First-principles data

According to harmonic phonons (r2SCAN+U, with PBEsol+U's Born charges), Fe2SiO4 (space group Pnma) (element: Fe) has an RMS displacement of Fe along one axis at 0 K (r2SCAN+U) of 0.0427 Å and an RMS displacement of Fe along one axis at 298 K (r2SCAN+U) of 0.078 Å.